Calculated properties

SrNi2Si2N in I4/mmm, +3% uniaxial strain along [100]; PBEsol; mean atomic volume: 14.4 Å³ per atom
CoSrSi in P4/nmm; TPSS; mean atomic volume: 22.5 Å³ per atom
ordered Hg0.25Cd0.75O in Pmmm, +1.5% uniaxial strain along [010]; BEEF-vdW; mean atomic volume: 14.4 Å³ per atom
Ga4In2N4SbAs in C2; PBEsol; mean atomic volume: 18.0 Å³ per atom
Al2S3 in Cc; BEEF-vdW; mean atomic volume: 22.5 Å³ per atom
BeMgGe2As4 in I-4; r²SCAN; mean atomic volume: 22.2 Å³ per atom
In2Cu4TiZr in P4/mmm; PBEsol; mean atomic volume: 15.3 Å³ per atom
La4SnS3 in I4/mmm; rev-vdW-DF2; mean atomic volume: 28.1 Å³ per atom